Calculations on P_{O} (site 1 of 3) in Ag₂BiO₃ in Pnn2 (1 in 12) with HSE06 (remark: doubtful: it includes the strain energy of another functional's geometry) yield a substitution energy of 2.61 eV.
With GGA-PBEsol, we obtain for As_{Si} (site 3 of 9) in ordered Sn₀.₄₃₇₅Si₀.₅₆₂₅ in Cm (1 in 27) (remark: doubtful) a substitution energy of 0.11 eV.